The (11-20) surface plane of GaO(OH) (gallium oxide hydroxide) in R3m, no. 160 was studied in r2SCAN+rVV10, where its E<sub>surf</sub> equals 1.52 J m-2.